1. Nb2AuC [R3m]: PET-OMat-S (machine-learned potential) (remark: without LO-TO splitting) highest optical phonon frequency at Γ 644 1/cm